Ni(111) with 1.2 Cl/nm² on the terrace, etch step *Ni + *Cl → NiCl(g) (the Ni is an adatom, and takes Cl from the terrace), 0.83 nm² surface cell; r2SCAN+rVV10; interatomic Ni-Cl distance in the activated complex (bond made by the reaction): 2.91 angstrom; Ni-Cl distance at the transition state, a bond that the reaction breaks, shorter of two: 2.33 angstrom; Ni-Cl interatomic distance at the saddle point, longer of two bonds the reaction breaks: 2.37 angstrom; ω_imag at the TS, lower bound on its absolute value: 54 cm^-1